According to PW6B95-D3(BJ)//ωB97X-D3(BJ), an intermediate in the gas-phase formation of Ga(C2H5)3 and Zn(C2H5)F from Ga(C2H5)2F and Zn(C2H5)2 via ligand exchange (on the singlet surface, new bonds made with the old ones still present) (remark: not checked against measurements) has a relative enthalpy at 298 K (vs. separated reactants) of -67.6 kJ mol⁻¹.

At the r²SCAN+rVV10 level, the previously adsorbate-free (110) face of rutile-structure SnO2 loaded with 0.8 HF per square nanometer (1.29 nm^2 surface supercell) (remark: sensitive to the slab's thickness) shows an initial mean Bader charge of surface Sn later bonded to 1 added F of 2.53 e, a mean net atomic charge (Bader) after modification, surface Sn with 1 added F neighbors of 2.64 e, an initial mean bond distance to back-bonded O neighbours, intact bonds, for surface Sn that takes up 1 added F of 2.035 Å and a mean bond distance from surface Sn carrying 1 added F to its back-bonded O neighbours, intact bonds, after modification of 2.081 Å.

According to RPBE//rev-vdW-DF2, the reaction SiHN(C(CH3)(NCH3))(CH3)* → Me-amd* + SiH* on Ni/Si-terminated NiSi(010) (axes b < a < c) (Me-amd: N,N'-dimethylacetamidinate) has an energy barrier for the surface reaction from the adsorbed initial state of 0.34 eV.

According to rev-vdW-DF2, gaseous Ga2(C12H26N2O2)2(Me)2 (C12H26N2O2 has SMILES CN(C)CCN(CC(C)(C)[O-])CC(C)(C)[O-]) (from the solid, SG P21/c, 2 formula units in the primitive cell, packing transferred from the Al analogue (hypothetical)) has a dipole moment μ of 0.92 D, an average Ga-O bond distance of 1.953 Å, an average Ga-C bond distance of 1.973 Å and an average Ga-N bond distance of 2.372 Å.

At the r²SCAN level, Cl trapped at a vacancy of Ta in hexagonal Ta2AlC [P6_3/mmc] (3 Al and 1 Ta around the chlorine atom) shows a minimum Cl-Al distance of 2.34 Å, a minimum Cl-Ta distance of 2.61 Å and a Cl offset from the closest perfect-lattice Ta position (a vacancy) of 1.78 Å.

At the HSE level, La on Zr's site next to W on Hf's site in HfZrO4 [Pc] (polar orthorhombic phase, Hf and Zr in alternate (001) planes, charge -3, spin 1, about C1 symmetry, nucleus: La with 8 O at 2.22 to 2.65 Å, part of the defect, 3.66 Å from the atom with the most spin) shows a N↑ − N↓ in the atom's Voronoi cell of 0.008 electrons, a d contribution to the site's PAW-sphere spin magnetisation of 0.004 electrons and a f-orbital spin population in the atom's PAW sphere of 0.002 electrons.

According to a mean-field microkinetic model on rev-vdW-DF2 (worse than guessing on published processes), thermal (plasma-free) ALD of Ir on Ir(211), Ir(CH2CHCH2)(CO)3 + O3 chemistry (doses: 10 Pa for 2 s then 100 Pa for 10 s, with 5 s purges) (remark: this model missed its lab check; every site acts as a step edge in the model; the precursor already loosens a ligand as it lands; the model has no sink for the precursor's carbon, so any that stays limits growth; crowding rests on a rough rule; saturation is unsure, as dense layers rebuild the surface; self-limited growth, with solid C favoured; growth that counts as self-limited may still rise with the dose) has a net Ir loading per cycle at T = 200 °C of 1.4 atoms/nm².

At the r²SCAN on r²SCAN+rVV10 geometries level, the reaction Ge-S + HBr → Ge-Br + H-S of one molecule with one Ge-S bond in amorphous phase of GeS2 (for one representative 2.21 Å Ge–S bond, attacked Ge coordinated by 4 S, leaving S by 2 Ge, Ge–S–Ge angle 98°) (remark: not checked against measurements; a learned potential made the glass) shows an initial-state energy (molecule next to the bond) referenced to the free gas and the bare glass of 0.72 eV.